DFT results

Cr substituting for Si (Cr(Si)) in NiSi2 in #225 was studied in r2SCAN (remark: not checked against measurements), where its solution energy (against bulk Cr and bulk Si) equals -0.14 eV.

The band of the skeletal bend at Hf bonded to three N and S (mixed with the skeletal bend at N bonded to two C and Hf; torsion of CH3 bonded to N; one mode per cell) at the reacting site after the step S-H* + Hf(NMe2)4 → S-Hf(NMe2)3* + HNMe2 on Ge(100)-(2×1) surface made up of H–Ge–Ge–SH dimers with all SH groups on one side of the row (cell covering 1.3 square nanometres) was studied in rev-vdW-DF2 (remark: the product may have lower forms), where its harmonic wavenumber equals 312 cm-1.